DFT results

Q: What does DFT (r2SCAN) give for In₄Sn₅Bi (P4/mmm)?
A: The crystallographic density Dx is 7.65 g/cm^3.

Task: estimate the DFT (r2SCAN) result for Ho2Co7B3 (P6/mmm).
Answer: crystallographic density Dx 9.42 g/cm^3

Q: What does DFT (r2SCAN) give for YAg2F6 (C2/m) (remark: elastically unstable)?
A: The crystallographic density Dx is 4.94 g/cm^3.

Task: estimate the DFT (r2SCAN) result for LaMg₂Zn₄ (I4/mmm) (remark: elastically unstable).
Answer: crystallographic density Dx 5.50 g/cm^3

Task: estimate the DFT (r2SCAN) result for Sc₁₂ZrAl₃ (P4/mmm).
Answer: crystallographic density Dx 3.28 g/cm^3

Q: What does r²SCAN+rVV10 give for C₆H₁₅NO₄ (C2) (remark: elastically unstable)?
A: The crystallographic density Dx is 1.35 g/cm^3.

Task: estimate the r²SCAN+U result for CoTiF₆ (C2/m).
Answer: crystallographic density Dx 3.32 g/cm^3

Q: What does DFT (r2SCAN) give for AlPO4·2H2O (P21/c)?
A: The crystallographic density Dx is 2.52 g/cm^3.
As measured, AlPO4·2H2O (P21/c) has a density of 2.54 g/cm³ (metavariscite, specific gravity of mineral).